Crystal, Space group, Theory, Result
ZrNbAl6, P4/mmm, r2SCAN+rVV10, shear elastic modulus 106 GPa; Young's modulus (Y) 248 GPa
LuRuB2, Pnma, PBEsol, magnetic moment per atom 0.0 μB/atom